First-principles data

We ran r2SCAN meta-GGA on gallium diffusion by exchange with a vacancy in cubic nickel monoaluminide in Pm3̄m (on Al's site, paired with a vacancy of Al) (remark: not checked against measurements; an upper bound; activation energies built on it missed their lab check) and found that its migration barrier (in all three dimensions) is 2.08 eV and its top of the highest hop in which the guest moves (above the lowest guest-vacancy pair) is 1.69 eV. We ran rev-vdW-DF2 on atomic Cl adsorbed on Si-terminated C54-TiSi2(111) precovered with 8.8 Br per nm² (1.36 nm² cell) (remark: this method missed its lab check on clean surfaces; the surface itself rearranges; an adsorbed state may be short-lived; the layer has a lower arrangement that the search missed; the search may have missed a lower arrangement of the layer; may include a further rebuilding of the surface; the layer is metastable) and found that its adsorption energy (negative if bound) is -2.96 eV and its change in adsorption energy from the clean surface (positive if weaker) is 0.34 eV.